| compound | system | theory | remark | intensity-weighted mean harmonic frequency [cm^-1] | vibrational wavenumber in the harmonic approximation with hydrogen exchanged for deuterium [cm^-1] |
|---|---|---|---|---|---|
| clean Si(111)-2×2 with adatoms | band of the bend of SiH bonded to four Si (2 modes per cell) at the reacting site after the step SnH4(g) → SnH3* + H* (at an adatom and the nearest rest atom (bare Si and bare Si)), 1.5 nm² cell | r²SCAN+rVV10 | the product may have lower forms | 574 | 421 |